Calculated properties

Compound  System  Functional  Remark  Initial-state zinc 1s core-electron binding energy minus its mean value in the film without defects [eV]  Initial-state Zn 1s core-level binding energy shift relative to the same atom in the defect-free structure [eV]
a-InGaZnO4 at a low density of 5.53 g/cm³  Zn atom (bonded to 4 O; 2.78 Å from the defect) at an O vacancy (charge +2; the missing O was bonded to 1 In and 3 Zn; nearest metals Zn at 2.1 Å, In at 2.2 Å, Zn at 2.7 Å, Zn at 2.8 Å and Ga at 3.3 Å)  DFT-r2SCAN  not checked against measurements; a learned potential made the glass; without the cell's charged background, about 0.2 eV higher per unit of positive charge; with the core hole its sign may differ  0.13  0.34